Simulation summary

PBEsol ΔSCF on r2SCAN+rVV10 geometries predicts that a surface In atom (bonded to 5 O; 1.5 Å below the adsorbate-free surface's top heavy atom) beside the adsorbed product of the step O-H* + HfCl4 → O-HfCl3* + HCl on OH-terminated bixbyite In₂O₃(111) with a bridging OH density of 3.4 nm⁻² (at a coverage of 0.56/nm²) (remark: its lab check passed, but had no case like this; the product may have lower forms) has a core-level In 3d5/2 binding-energy shift (relative to the substrate's own line) of 0.48 eV.